First-principles data

| formula | symmetry | case | functional | result |
|---|---|---|---|---|
| cubic boron nitride (BN) | F-43m, #216 | B_N at the perfect screw dislocation, Burgers vector 1/2⟨110⟩, line along ⟨110⟩, lowest core structure found, one defect per 10.2 Å of line | DFT-r2SCAN | shortest interatomic distance to B at the core in charge state 0 1.56 Å; Löwdin charge on B at the dislocation core in charge state 0 -0.21 e; separation between the most favourable binding site and the centre of the dislocation core in charge state 0 0.6 Å; ΔV/V (Voronoi) of its most favorable site in the clean core (q = 0) 11.2 % |
| cubic gallium arsenide (GaAs) | F-43m, #216 | boron on the gallium sublattice at the Ga-core 90° Shockley partial dislocation, Burgers vector 1/6⟨112⟩, line along ⟨110⟩, glide plane (111), core structure: glide set, with the double-period reconstruction, one defect per 16.0 Å of line | DFT-r2SCAN | distance between boron and its closest atom in the bulk, charge 0 2.17 Å; Lowdin charge of B, bulk defect in charge state 0 -0.37 e; relaxation volume in the bulk, charge state 0 -21.4 Å^3 |
| cubic silicon (Si) | Fd-3m, #227 | B interstitial at the vacancy-type Frank partial, Burgers vector 1/3⟨111⟩, line along ⟨110⟩, fault plane (111), core structure: 5/7 ring, with every atom fourfold, one defect per 15.4 Å of line | DFT-r2SCAN | shortest interatomic distance to B at the core in charge state -1 1.97 Å; Löwdin charge on B at the dislocation core in charge state -1 -0.86 e; separation between the most favourable binding site and the centre of the dislocation core in charge state -1 0.9 Å; ΔV/V (Voronoi) of its most favorable site in the clean core (q = -1) 0.8 % |